DFT results

formula & theory & threshold voltage [V] & log10 of the gate leakage [A/cm²] & channel charge [10¹²/cm²] & effective work function [eV] \\
\hline
TiN gate on the HfO2/SiO2 dielectric bilayer (2.75 nm/0.4 nm) with 3 O-plane and 4 contact-plane sites unoccupied and a cap plane containing 2 aluminum and 1 tantalum atoms & r2SCAN & 0.142 & -5.68 & 9.56 & 4.35 \\